With PBEsol on HSE06 geometries, we obtain for C on Si's site next to Ge on Si's site in β-Si3N4 (P63/m) (charge -1, spin 1/2, about C1 symmetry, nucleus: Si with 4 N at 1.72 to 1.75 Å, 2.75 Å from the atom with the most spin) (remark: the isotropic part lacks core polarization) a ²⁹Si isotropic hyperfine coupling constant of -39.7 MHz and an anisotropic ²⁹Si hyperfine constant b (A∥ = a + 2b) of -1.81 MHz. Calculations on calcium at an interstitial site (Ca(i)) in diamond cubic Si (charge 0, spin 1, about C3v symmetry, nucleus: Si with 4 Si at 2.34 to 2.36 Å, 4.56 Å from the atom with the most spin, mean of 6 alike) with DD-PBE0 on HSE06 geometries (remark: probably depends on the cell's size; rough, as it's sensitive to the k-mesh; the isotropic part lacks core polarization) yield a ²⁹Si isotropic hyperfine coupling constant of -16.9 MHz and an anisotropic ²⁹Si hyperfine constant b (A∥ = a + 2b) of 0.06 MHz. With HSE06, we obtain for an iridium-for-silicon substitution (Ir(Si)) in zinc-blende SiGe (an ordered alloy, charge 0, spin 1/2, about C3v symmetry, nucleus: Si with 4 Ge at 2.40 Å, 7.93 Å from the atom with the most spin, mean of 3 alike) (remark: rough, as it's sensitive to the k-mesh; the isotropic part lacks core polarization) a ²⁹Si isotropic hyperfine coupling constant of -4.84 MHz and an anisotropic ²⁹Si hyperfine constant b (A∥ = a + 2b) of -1.06 MHz. Calculations on an yttrium–yttrium defect pair (Y(Hf)–Y(Hf)) in hafnon (HfSiO4) (charge 0, spin 1, about C2h symmetry, nucleus: Si with 4 O at 1.59 to 1.68 Å, 1.68 Å from the atom with the most spin, mean of 2 alike) with DD-PBE0 on HSE06 geometries (remark: the isotropic part lacks core polarization) yield a ²⁹Si isotropic hyperfine coupling constant of 14.6 MHz and an anisotropic ²⁹Si hyperfine constant b (A∥ = a + 2b) of -0.62 MHz. Calculations on a molybdenum-for-silicon substitution (Mo(Si)) in 3C-SiC (No. 216) (3C polytype, charge +1, spin 1/2, about D2d symmetry, nucleus: Si with 4 C at 1.88 to 1.89 Å, 4.36 Å from the atom with the most spin, mean of 4 alike) with HSE06 (remark: the isotropic part lacks core polarization) yield a ²⁹Si isotropic hyperfine coupling constant of -1.12 MHz and an anisotropic ²⁹Si hyperfine constant b (A∥ = a + 2b) of -0.21 MHz. With PBEsol on HSE06 geometries, we obtain for a boron–hafnium defect pair (B(Si)–Hf(Si)) in alpha-quartz SiO2 (charge 0, spin 1/2, about C1 symmetry, nucleus: Si with 4 O at 1.60 to 1.65 Å, 3.02 Å from the atom with the most spin) (remark: the isotropic part lacks core polarization) a ²⁹Si isotropic hyperfine coupling constant of 11.1 MHz and an anisotropic ²⁹Si hyperfine constant b (A∥ = a + 2b) of -0.76 MHz. With HSE06, we obtain for Si on Hf's site next to W on Hf's site in HfZrO4 (Pc) (polar orthorhombic phase, Hf and Zr in alternate (001) planes, charge 0, spin 1, about C1 symmetry, nucleus: Si with 4 O at 1.65 to 1.70 Å, part of the defect, 4.15 Å from the atom with the most spin) (remark: the isotropic part lacks core polarization) a ²⁹Si isotropic hyperfine coupling constant of -0.45 MHz and an anisotropic ²⁹Si hyperfine constant b (A∥ = a + 2b) of -0.26 MHz.